First-principles data

1. La₃EuZr₄O₁₄ [#166]: r²SCAN formation energy -3.7 eV per atom
2. Mg₂Hg₂OF₆ [#227]: r²SCAN formation energy -2.7 eV per atom
3. Ba₃Zn₄Sn₂ [#12]: r²SCAN formation energy -0.5 eV per atom
4. Sr2AgGe2 [C2/m]: r²SCAN formation energy -0.6 eV per atom
5. LiPa₄O₁₀ [#87]: r²SCAN formation energy -3.7 eV per atom
6. BaSnGe [#194]: r²SCAN formation energy -0.6 eV per atom
7. La₆MgCo₂ [#71]: r²SCAN formation energy 0.0 eV per atom
8. Ca₅Pd [#62]: r²SCAN formation energy -0.3 eV per atom
9. MgAuZn₄ [#216]: r²SCAN formation energy -0.2 eV per atom
10. Li4Tb3TmSe8 [R-3m]: r²SCAN formation energy -2.0 eV per atom
11. Lu₆RuO₁₂ [#148]: r²SCAN formation energy -3.3 eV per atom
12. BaY2Ag3 [P4/mmm]: r²SCAN formation energy -0.3 eV per atom
13. Ca2ScAlSe5 [Cmc21]: r²SCAN formation energy -1.8 eV per atom
14. YNiSn₃ [#57]: r²SCAN formation energy -0.4 eV per atom
15. Cs2K4Fe2O5 [C2/m]: r2SCAN+U formation energy -1.5 eV per atom
16. Li₂MnVSe₄ [#10]: r²SCAN formation energy -1.1 eV per atom
17. NdGa [Cmcm]: r²SCAN formation energy -0.7 eV per atom
18. Hf₃RhC [#63]: r²SCAN formation energy -0.8 eV per atom
19. Rb₂LiCoH₆ [#164]: r²SCAN formation energy -0.4 eV per atom
20. Rb₃AuS₂ [#167]: r2SCAN+rVV10 formation energy -1.1 eV per atom
21. Fr₂NaAcCl₆ [#225]: r2SCAN+rVV10 formation energy -2.5 eV per atom
22. Ti₈GeBi₂ [#12]: r²SCAN formation energy -0.2 eV per atom
23. SrCa₂Sn₃Te₆ [#12]: r2SCAN+rVV10 formation energy -1.1 eV per atom
24. Y₆SbP₂Se₃ [#12]: r²SCAN formation energy -1.9 eV per atom